{"compound": "Sr2TiO4 (001) (I4/mmm) on Bi2O3 (10-1) (P2_1/c)", "method": "r²SCAN+rVV10", "work of separation [J/m²]": 0.68, "shortest distance across [Å]": 2.24, "interface dipole [eV]": -1.44}
{"compound": "SnSe (100) (Pnma) on AlInP2 (100) (P-4m2) [zincblende (110)]", "method": "r²SCAN+rVV10", "work of separation [J/m²]": 0.41, "shortest distance across [Å]": 2.76, "interface dipole [eV]": -0.50}